Simulation summary

a 6-atom Ag cluster on Ru(0001), with a full layer of H in fcc hollows (no chemical reaction with the support) was studied in r2SCAN+rVV10 (remark: this method missed its lab check), where its energy of the heaped or upright form less the flat-lying form equals -0.10 eV.
Within rev-vdW-DF2, copper cluster (4 atoms) on SiO2 (α-cristobalite, (101) surface, 4.9 NH2 per nm²) (no chemical reaction with the support) (remark: the same calculation in r2SCAN+rVV10 missed its lab check; may include a change of the surface itself; the surface is metastable, as it has a lower form; the flat form isn't level) is found to have an energy of the heaped or upright form less the flat-lying form of 0.02 eV.
Within r2SCAN+rVV10, Ni_2 cluster supported on a WS2 monolayer (no chemical reaction with the support) (remark: this method missed its lab check) is found to have an energy of the heaped or upright form less the flat-lying form of 1.39 eV.
Pt_5/TiN(111)-Ti (clean surface, Ti-terminated) (no chemical reaction with the support) was studied in r2SCAN+rVV10 (remark: this method missed its lab check; a larger cell may hold a lower, longer shape; the slab's magnetism may be an artefact), where its energy of the heaped or upright form less the flat-lying form equals 3.07 eV.
Within r2SCAN+rVV10, Al_4 cluster on the clean GaN(10-10) surface (no chemical reaction with the support) (remark: this method missed its lab check; the program warned about an electronic state) is found to have an energy of the heaped or upright form less the flat-lying form of 1.94 eV.
a 5-atom tungsten cluster supported on clean CoSi2(111) with Si-Co-Si trilayer termination (no chemical reaction with the support) was studied in r2SCAN+rVV10 (remark: this method missed its lab check; rests on an intact structure that is metastable against reacting with the surface), where its energy of the heaped or upright form less the flat-lying form equals -0.59 eV.
Within HSE06+D3(BJ)//r2SCAN+rVV10, a 6-atom tantalum nucleus on the clean monoclinic HfO2(-111) surface (no chemical reaction with the support) (remark: the same calculation in r2SCAN+rVV10 missed its lab check; the flat form isn't level) is found to have an energy of the heaped or upright form less the flat-lying form of -1.49 eV.
Within rev-vdW-DF2, a 5-atom Al cluster on monolayer 1T-PtSe2 (unreacted with the surface) (remark: the same calculation in r2SCAN+rVV10 missed its lab check; rests on an intact structure that is metastable against reacting with the surface; the flat form isn't level) is found to have an energy of the heaped or upright form less the flat-lying form of 0.04 eV.
Within PBEsol, Ti_5 cluster supported on a WSe2 monolayer (no chemical reaction with the support) (remark: the same calculation in r2SCAN+rVV10 missed its lab check; rests on an intact structure that is metastable against reacting with the surface) is found to have an energy of the heaped or upright form less the flat-lying form of -0.56 eV.
Within r2SCAN+rVV10, Sn_5 adsorbed on pristine β-Mo2N(001) (no chemical reaction with the support) (remark: this method missed its lab check; the slab's magnetism may be an artefact) is found to have an energy of the heaped or upright form less the flat-lying form of 0.90 eV.
Within r2SCAN+rVV10, Fe6 cluster adsorbed on graphene (no chemical reaction with the support) (remark: this method missed its lab check) is found to have an energy of the heaped or upright form less the flat-lying form of -2.30 eV.
Within PBEsol, Ni_6 cluster on the clean AlN(10-10) surface (no chemical reaction with the support) (remark: the same calculation in r2SCAN+rVV10 missed its lab check) is found to have an energy of the heaped or upright form less the flat-lying form of 0.10 eV.